DFT results

Within HSE06, Ba₃GeS₄ [P4/mmm] (remark: doubtful: the k-mesh, or the interpolation on it, may be too coarse) is found to have an imaginary refractive index (589 nm) of 0.067.

Within r²SCAN, Zn8SeTe7 [Pmm2] (+2.4% shear strain between [100] and [001]) (remark: doubtful) is found to have an imaginary refractive index (589 nm) of 0.117 and an imaginary refractive index (193 nm) of 2.281.